Calculated properties

monoclinic GaBNP (space group C2/m, no. 12), free-standing 2D crystal, 5 layers
functional: LDA
conduction band minimum below the vacuum level: 4.4 eV

orthorhombic Cd4ZnS5(100) slab (space group Imm2, no. 44), 4.0 Å film
functional: HSE06
conduction band minimum below the vacuum level: 3.4 eV

PdSe6I2 (space group P-1), sheet, 1 layer
functional: LDA
conduction band minimum below the vacuum level: 4.4 eV

InSbSe3, free-standing 2D crystal
functional: mBEEF
conduction band minimum below the vacuum level: 5.0 eV

tetragonal In4GaAs5(100) slab (space group I-4, no. 82), 14.2 Å film
functional: PBEsol
conduction band minimum below the vacuum level: 4.0 eV

monoclinic Sb2SSeI2 (space group Pm, no. 6), free-standing 2D crystal, 1 layer
functional: PBEsol+D3(BJ)
remark: doubtful
conduction band minimum below the vacuum level: 4.5 eV

monoclinic K2MgGeS4(100) slab (space group C2, no. 5), 7.1 Å film
functional: rMS-RPBEl
conduction band minimum below the vacuum level: 1.4 eV

SrHOI (space group P63mc), (11-20) surface, 10.5 Å film
functional: HSE06
conduction band minimum below the vacuum level: 1.7 eV

monoclinic W2Mo3S2Se8 (space group Cm, no. 8), free-standing 2D crystal, 2 layers
functional: HSE06+D3(BJ)
remark: doubtful
conduction band minimum below the vacuum level: 3.8 eV

LaO2 (space group Immm), (100) surface, 11.1 Å film
functional: PBEsol
conduction band minimum below the vacuum level: 2.1 eV

marrite (AgPbAsS3), (001) slab, 7.3 Å film
functional: HSE06
conduction band minimum below the vacuum level: 3.4 eV

Sn2Se3 (space group R-3c), (0001) surface, 6.5 Å film
functional: PBEsol
conduction band minimum below the vacuum level: 4.5 eV

hexagonal NaGeSb(10-10) slab (space group P63mc, no. 186), 7.0 Å film
functional: MS-PBEl
conduction band minimum below the vacuum level: 3.3 eV

tetragonal SrCo2N2(100) slab (space group I4/mcm, no. 140), 6.0 Å film
functional: HSE06
conduction band minimum below the vacuum level: 2.3 eV

HfZrTi2Se8, sheet
functional: HSE06
conduction band minimum below the vacuum level: 5.2 eV

Sr2ZnO2I2 (space group I4/mmm), sheet, 1 layer
functional: EV93
conduction band minimum below the vacuum level: 2.9 eV

rhombohedral CdHgSeTe(11-20) slab (space group R3m, no. 160), 6.7 Å film
functional: HSE06
conduction band minimum below the vacuum level: 4.1 eV

orthorhombic TlCrO2Cl2 (space group Pmm2, no. 25), free-standing 2D crystal, 2 layers
functional: HSE06
remark: doubtful
conduction band minimum below the vacuum level: 6.4 eV

In2Ga2PSb3 (space group P3m1), (11-20) surface, 4.3 Å film
functional: HISS+SOC
conduction band minimum below the vacuum level: 3.6 eV

EuZnSbF, (100)-oriented film, about 8 Å thick
functional: HSEsol
remark: doubtful: this k-mesh is coarse for a metal
conduction band minimum below the vacuum level: 2.5 eV

MgPb4Se5 (space group C2/m), (100) surface, 12.2 Å film
functional: HSEsol
conduction band minimum below the vacuum level: 3.3 eV

BaMgS2, (001)-oriented film, about 9 Å thick (on the ordered crystal's own axes), with Sr for the outermost Ba
functional: r2SCAN
conduction band minimum below the vacuum level: 1.9 eV

NaFeO6I (space group P312), (11-20) surface, 5.0 Å film
functional: vdW-DF2
remark: doubtful
conduction band minimum below the vacuum level: 6.3 eV

orthorhombic KNa2P(010) slab (space group Pmmn, no. 59), 9.6 Å film
functional: HSE06
conduction band minimum below the vacuum level: 1.9 eV